First-principles data

elementary step SiClCH3* + * → CH3* + SiCl* on Ru(0001) by harmonic transition-state theory on RPBE//rev-vdW-DF2 → log10 of the forward rate constant in s⁻¹ (200 °C) 5.1, log10 of the forward rate constant in s⁻¹ (300 °C) 6.3, log10 of the forward rate constant in s⁻¹ (400 °C) 7.3, log10 of the backward rate constant in s⁻¹ (300 °C, per site at unit coverages) 6.5